Computed values

rutile SnO2 (space group No. 136), V_O, charge state +2 / r2SCAN + T-matrix (remark: not checked against measurements; the defect's scattering is probably a little low; a charged defect's resonance can depend on the cell's size; a lower structure may have been missed; this charge state may not be the stable one) / lowest frequency of resonant phonon scattering, identified from phase shifts, sharp or broad 3.5 THz
transition state 3 in the aqueous-phase Zr–O scission of the ZrO2 model cluster Zr(OH)3-OZr(OH)3 by H3PO4, 4 further explicit waters, etchant at 1 mol/L, a path on which the metal first binds the new group; at this point: Zr-O breaks / B3LYP-D4/C-PCM / Zr–O distance to the leaving group 3.064 Å / imaginary frequency magnitude 63 cm-1
the reaction MoBr4(g) + 6 Si2Cl6(g) → MoSi2(s) + 4 SiBrCl3(g) + 6 SiCl4(g) / CCSD(T) with measured sublimation enthalpies and rev-vdW-DF2's formation energy of the solid / reaction enthalpy at 298 K -5.70 eV
the aqueous cleavage of the Sn-O bond of Sn(CH3)(OH)2-OSn(OH)2CH3 (a cluster model of a tin-oxo resist) by HF2⁻, 3 further explicit waters, etchant at 1 mol/L, a path on which the metal first binds the new group / ωB97M-V/SMD//B3LYP-D4 (remark: this method missed its lab check; includes the metal's uptake of water; the metal may hold too few waters; forms with a further bridge, which can be much lower, were left out) / ΔG of the reactant complex vs. separated reactants (25 °C) -3.0 kJ/mol / G_rel of the 1st intermediate (intact bond, new metal-bound group other than H2O, T = 25 °C, referenced to separated reactants) -42.3 kJ/mol / Gibbs energy at 25 °C of the second transition state, where the tin–fluorine bond forms, referenced to infinitely separated reactants -22.1 kJ/mol / Gibbs free energy of the second intermediate (bond intact, new non-water ligand on the metal) relative to the separated reactants at 25 °C -65.8 kJ/mol / ΔG‡ for Sn-O bond cleavage via TS3 measured from the separated reactants at 25 °C -39.1 kJ/mol / relative Gibbs energy of the post-reaction complex (25 °C, separated reactants as zero) -50.8 kJ/mol
the reaction SiCl2N(C(CH3)(NCH3))(CH3)* → SiClN(C(CH3)(NCH3))(CH3)* + Cl* on Ni/Si-terminated NiSi(010) (axes b < a < c) / optB88-vdW//rev-vdW-DF2 (remark: not checked against measurements) / reaction energy for separately adsorbed reactants and products -0.33 eV
GaInZnO4 (space group No. 160), Y atom occupying an In lattice site (YIn), ordered cell, neutral defect / r2SCAN + T-matrix (remark: not checked against measurements; the real, disordered material conducts heat much less well) / lowest frequency of resonant phonon scattering, identified from phase shifts, sharp or broad 2.4 THz
MgO (space group Fm-3m), N on O's site next to Na on Mg's site, charge +4, Cs symmetry, local vibrational mode: the highest of 3 / DFT (r2SCAN) / KE(defect N)/KE(mode) 0.69 / fraction of the mode's kinetic energy on an O atom 1.43 Å from the defect's N (larger fraction of 2 such atoms) 0.11 / mode kinetic energy fraction on O at 1.43 Å from the defect N atom (lower value of 2 such neighbors) 0.11 / fraction of the mode's kinetic energy on one O atom 1.47 Å from the defect N atom 0.07 / displacement angle θ relative to ⟨111⟩ (defect N) 5 degrees
Al2O3 on (0001) GaN, Ga atom (bonded to 1 O at 1.91 Å, 2 N at 1.92 to 1.93 Å and 1 F at 1.95 Å; bonded to the added F; 0.6 Å into the GaN from the interface at the Ga face (0001) of GaN) at an N vacancy with added F (charge 0; 0.4 Å into the GaN from the interface at the Ga face (0001) of GaN) in a stack / PBEsol ΔSCF on HSE06 geometries (remark: atoms' shifts narrowly missed their lab check; one small model of the interface; the glass has partly ordered) / change in the same atom's Ga 2p binding energy on introducing the defect 0.59 eV / Ga 2p chemical shift due to initial-state effects, relative to the same atom in the defect-free system 0.53 eV / final-state relaxation contribution to the Ga 2p BE shift vs. the same atom with no defect 0.06 eV
Co (space group No. 194), relaxed [0001] tensile loading at a fixed hydrostatic pressure of 8 GPa, with the pressurized crystal as the stress and strain reference / DFT-PBEsol / lateral strain ε_lat parallel to [2-1-10] at 1% axial extension -0.2 % / lateral strain ε_lat parallel to [2-1-10] at 2.5% axial extension -0.5 % / lateral strain ε_lat parallel to [2-1-10] at 5% axial extension -1.0 % / lateral strain ε_lat parallel to [2-1-10] at 7.5% axial extension -1.4 % / lateral strain ε_lat parallel to [2-1-10] at 10% axial extension -1.7 %
hydroxylated α-Al2O3(0001), with 15.3 bridging OH per nm², band of the O-H stretch of OH bonded to two Al (2 modes per cell) at the reacting site after the step O-H* + O-SiMe2(NMe2)* → (O)2SiMe2* + HNMe2 (earlier: SiMe2(NMe2)2 binds at O-H and loses NMe2 as HNMe2), 1.4 nm² cell / DFT-PBEsol (remark: not checked against measurements; the product may have lower forms; rough, from few k-points) / infrared intensity per cell, sum of the two in-plane polarizations 7.9 km/mol
(0001) surface of β-Si3N4 terminated by Cl (6.0 nm⁻²) and NH (6.0 nm⁻²), etch step (*N)2(*NH)SiCl + HF(g) → (*N)(*NH)SiClF + *NH (HF breaking the Si-N back bond (to *N)), supercell cross-section 1.50 nm² / transition-state theory on HSE06-D3(BJ)//r2SCAN+rVV10 with a ωB97M-V cluster correction (remark: r2SCAN+rVV10 missed its lab check on barriers; a higher saddle may lie on the way) / common logarithm of the rate in s⁻¹ per empty site for crossing the barrier from the gas at 1 Torr and 25 °C -26.1 / common logarithm of the rate in s⁻¹ per empty site for crossing the barrier from the gas at 1 Torr and 250 °C -13.9 / common logarithm of the rate in s⁻¹ per empty site for crossing the barrier from the gas at 1 Torr and 600 °C -7.4 / decadic logarithm of the barrier-crossing rate constant in s⁻¹ from the adsorbed state at 25 °C -19.7
(01-12) surface of α-AlF3 at its hexacoordinate site, reaction Al* + 3 F* + SiBr4(g) → Al vacancy + AlF2Br(g) + SiFBr3(g) at a top Al atom (originally bonded to 6 F), 1.92 nm^2 surface supercell / ωB97M-V//r2SCAN+rVV10 (remark: r2SCAN+rVV10 missed its lab check on which materials etch) / ΔE_overall per atom removed 5.20 eV
the aqueous cleavage of the Si-N bond of SiF3-NHSiH3 (a cluster model of silicon nitride) by OH⁻, 1 further explicit water, etchant at 1 mol/L, associative path / ωB97M-V/SMD//B3LYP-D4 (remark: this method missed its lab check; with so few waters the barrier may be far off; ωB97M-V's Si-N barriers are far below those from measured etch rates) / ΔG‡ component at 25 °C from the electronic energy in vacuum 91.7 kJ/mol / contribution of implicit solvation to the free energy of activation at 25 °C -15.0 kJ/mol / zero-point energy contribution to the Gibbs free energy of activation at 25 °C -7.5 kJ/mol / ΔH‡_thermal (25 °C, excl. ZPE) -4.7 kJ/mol / activation entropy term −TΔS‡ at 25 °C 10.4 kJ/mol
Au (space group No. 225), Sc solute atom at an Au lattice site, coherent TB on (111), / r2SCAN (VASP) / V_rel (far from the fault) 2.0 Å^3
gaseous LaCl3(OH2), name: aquatrichlorolanthanum / binary-encounter-Bethe (BEB) theory on G0W0 levels//ωB97X-D3(BJ) (remark: not checked against measurements) / total electron-impact ionization cross section at 12 eV 0.567 Å² / total electron-impact ionization cross section at 15 eV 3.65 Å² / total electron-impact ionization cross section at 20 eV 7.97 Å² / total electron-impact ionization cross section at 30 eV 13.5 Å² / total electron-impact ionization cross section at 50 eV 17.8 Å² / total electron-impact ionization cross section at 70 eV 18.5 Å²
MoC (space group P-6m2), Zn migration by the vacancy mechanism, on Mo's site, paired with a vacancy of Mo / optB86b-vdW on r2SCAN geometries (remark: not checked against measurements; activation energies built on it missed their lab check) / barrier to migration parallel to the (001) plane 2.88 eV / upper limit on the migration energy for diffusion in all three dimensions 3.63 eV / peak energy of the highest impurity–vacancy exchange step, measured from the most strongly bound impurity–vacancy pair 1.31 eV
amorphous Ga-Zn oxide (Ga:Zn = 1:1), O atom (bonded to 2 Ga and 1 Zn; 2.36 Å from the defect) at an O vacancy (charge +2; the missing O was bonded to 2 Ga and 1 Zn; nearest metals Zn at 1.8 Å, Ga at 2.0 Å, Ga at 2.4 Å, Ga at 3.0 Å and Zn at 3.2 Å) / HSE06 on r2SCAN geometries (remark: such values missed their lab check; a learned potential made the glass; the sign means little, as η is near 1) / ¹⁷O NMR quadrupolar coupling parameter C_Q 5.44 MHz
diamond cubic Si (space group Fd-3m), Au on Si's site next to Ga on Si's site, charge -1, spin 1/2, about Cs symmetry, nucleus: Ga with 3 Si at 2.39 Å and 1 Au at 2.65 Å, part of the defect, 3.89 Å from the atom with the most spin / hybrid DFT (HSE06) (remark: the isotropic part lacks core polarization) / smallest-magnitude principal value of the ⁶⁹Ga hyperfine tensor -18.2 MHz / ⁶⁹Ga principal hyperfine coupling constant (second largest in magnitude) -23.3 MHz / ⁶⁹Ga principal hyperfine coupling constant (largest in magnitude) -30.1 MHz
surface step CHCHCHC* → C2H2* + CHC* on silicon/titanium-terminated C54-TiSi2(131), cell axes a < b < c / r2SCAN+rVV10//rev-vdW-DF2 (remark: not checked against measurements) / reaction energy for separately adsorbed reactants and products 0.51 eV
amorphous Ta2O5 surface with OH at an areal density of 4.7 nm⁻², C atom (in C4H14N2OZr; bonded to 3 H and N; one of 4 alike) of the adsorbed product of the step O-Zr(NMe2)3* + H2O → O-Zr(NMe2)2(OH)* + HNMe2 (earlier: Zr(NMe2)4 binds at O-H and loses NMe2 as HNMe2), adsorbed at a surface density of 0.79 × 10¹⁴ per cm² / r2SCAN ΔSCF on r2SCAN+rVV10 geometries (remark: its lab check passed, but had no case like this; one small patch, and a learned potential made the glass; the surface is metastable, as it has a lower form; one NMe2 had taken a further hydrogen beforehand, which the equation doesn't show; the product may have lower forms) / EB(C 1s) (adsorbate-free surface E_vac = 0, calibrated to one experimental line) 290.59 eV
wurtzite InN (space group P63mc), Sr on In's site / hybrid DFT (HSE06) / distance between Sr and its nearest neighbor N in the 0 charge state 2.39 Å / distance of the Sr atom from the lattice site, charge 0 0.16 Å / distance between Sr and its nearest neighbor N in the -1 charge state 2.38 Å / distance of the Sr atom from the lattice site, charge -1 0.01 Å
Y in place of Zn at the 180° domain wall on (21-30) in wurtzite ZnO, an IDB* with a kink every 2½ cells, whose step moves those kinks, charge +1, one defect per 89 Å² of wall / PBEsol on r2SCAN+rVV10 geometries (remark: not checked against measurements; uncorrected for its images' field, which can attract the wall) / binding energy between defect and domain wall, Eb > 0 for attraction 0.130 eV / energy difference between the two domains (absolute value) 0.000 eV
(100) LiF surface, ligand transfer F* + B(NMe2)3 → NMe2* + BF(NMe2)2, which hands NMe2 to a top Li atom (originally bonded to 5 F), 1.18 nm^2 surface supercell / rev-vdW-DF2//r2SCAN+rVV10 (remark: not checked against measurements; a surface atom is also pulled from its site) / reaction energy before product desorption, relative to the separated reactants 2.30 eV
NH/TiN(111) (1 ML, bulk-continuation N sites), Hf atom (bonded to 4 F, and to 3 N of the surface) of intact adsorbed HfF4, adsorbed at a surface density of 1.08 × 10¹⁴ per cm² / r2SCAN ΔSCF on r2SCAN+rVV10 geometries (remark: its lab check passed, but had no case like this; an idealized termination; its calibration, in a metal, may not carry over; less sure for a transition metal in a compound) / Hf 4f7/2 core-level binding energy (CLBE, Fermi-level reference, aligned to one measured peak) 16.42 eV